Calculated properties

DFT-PBEsol run on Be8Se5O3 (space group Cm) (remark: doubtful: the cell and its end members may not have kept one structure) finished: energy of mixing from BeO and BeSe in the P63mc structure = 287.4 meV/atom